Task: estimate the r²SCAN result for PtMgGe [Pnma].
Answer: nearest neighbours (Pt–Ge) 2.51 Å and nearest neighbours (Mg–Pt) 2.81 Å

Task: estimate the r²SCAN result for YMg15 [P-6m2].
Answer: absorption of a small sphere in water (400 to 700 nm) 9.3 μm²/μm³ and absorption of a small sphere in water (700 to 1350 nm) 1.7 μm²/μm³